First-principles data

## IGZO in P2/m, Y(Ga) center, Ga and Zn ordered in rows, charge 0, atom: Ga with 5 O at 1.86 to 2.20 Å, 4.6 Å from the defect
PBEsol ΔSCF on r2SCAN geometries results
remark: such values missed their lab check, which had only other elements
Ga 2p core-level binding energy shift from the defect-free crystal: -0.08 eV